DFT results

LAK on r2SCAN geometries gives a Ga atom (bonded to 4 O; 3.48 Å from the defect) at an O vacancy holding one H (charge -1; as H on metal; the missing O was bonded to 2 In and 1 Ga; nearest metals Zn at 1.7 Å, In at 2.0 Å, In at 2.5 Å, Zn at 3.0 Å and Ga at 3.5 Å) in a-InGaZnO4 obtained at a quenching rate of 270 K ps⁻¹ (remark: such values missed their lab check; a learned potential made the glass; it may ionize in a larger cell; metals trap two of the electrons, and in HSE06 such forms are almost never as stable as charge +1) a quadrupole coupling C_Q of ⁷¹Ga of 19.3 MHz.